molybdenum thermal ALD on the Mo(111) surface by alternating MoOCl₄ and H₂ pulses, doses: 10 Pa for 2 s then 100 Pa for 10 s, with 5 s purges by a mean-field microkinetic model on RPBE//rev-vdW-DF2 (worse than guessing on published processes) (remark: this model missed its lab check; no growth of Mo; that may be false, as this functional puts deposition too far uphill) → net growth per cycle (GPC) of Mo at 100 °C 0.12 atoms/nm²